We ran r2SCAN on NaZnGe in P4/nmm, no. 129 (with the lattice vectors of NaAlGe) and found that its ρ_0λ along c is 34.03 10⁻¹⁶ Ω m².

We ran PBE on Be in P63/mmc, no. 194 and found that its ρ_0λ along c is 23.43 10⁻¹⁶ Ω m².

We ran RPBE on ordered Hf0.5Zr0.5C in P4/mmm, no. 123 ((1+1) SL) and found that its ρ_0λ along c is 29.57 10⁻¹⁶ Ω m².

We ran PBE on LiPt in P-6m2 and found that its ρ_0λ along c is 32.12 10⁻¹⁶ Ω m².

When L12 Ni3Ge in Pm-3m, no. 221 (uniaxial strain ∥ [111]: +2.4%, transverse dimensions constant) is calculated with PBEsol, the ρ_0λ along c is 27.89 10⁻¹⁶ Ω m², the strain energy is 7.058 meV/atom and the applied uniaxial stress (σ > 0 for tension) is 8.264 GPa.

When TaNb2CN2 in P-6m2 is calculated with PBEsol, the ρ_0λ along c is 45.21 10⁻¹⁶ Ω m², the VRH Poisson's ratio is 0.241, the longitudinal sound velocity v_l (polycrystalline) is 7.574 km s⁻¹, the transverse elastic wave velocity in the polycrystal is 4.423 km s⁻¹ and the elastic-constant Debye temperature T_D is 659.9 K.

We ran PBEsol on rock-salt ScAs (+2.4% biaxial strain parallel to (001)) and found that its ρ_0λ along c is 37.92 10⁻¹⁶ Ω m², its strain energy is 15.41 meV/atom and its average in-plane stress (σ_xx + σ_yy)/2 (tensile > 0) is 4.903 GPa.

When ReC2 in P63/mmc (on the lattice of ReB2) is calculated with PBEsol, the ρ_0λ along c is 3.588 10⁻¹⁶ Ω m².

When HfNbC2 in P-6m2, no. 187 is calculated with PBEsol, the ρ_0λ along c is 12.39 10⁻¹⁶ Ω m².

We ran r2SCAN on WB2 in R-3m, no. 166 and found that its ρ_0λ along c is 6.524 10⁻¹⁶ Ω m².

When 4H-Ag in P63/mmc, no. 194 (initial structure: P63/mmc) is calculated with PBEsol, the ρ_0λ along c is 8.773 10⁻¹⁶ Ω m².

We ran r2SCAN on Ni3SnIn2 in P-6m2, no. 187 and found that its ρ_0λ along c is 7.192 10⁻¹⁶ Ω m².

We ran r2SCAN+rVV10 on Al3N2As in P3m1, no. 156 and found that its ρ_0λ along c is 24.56 10⁻¹⁶ Ω m².

We ran r2SCAN on Cu2Al3 in P-3m1, no. 164 and found that its ρ_0λ along c is 15.40 10⁻¹⁶ Ω m².

When Au2AgSn in P-6m2, no. 187 is calculated with PBEsol, the ρ_0λ along c is 9.669 10⁻¹⁶ Ω m².

When hcp Zn in P63/mmc, no. 194 is calculated with revPBE+D3(BJ), the ρ_0λ along c is 7.551 10⁻¹⁶ Ω m².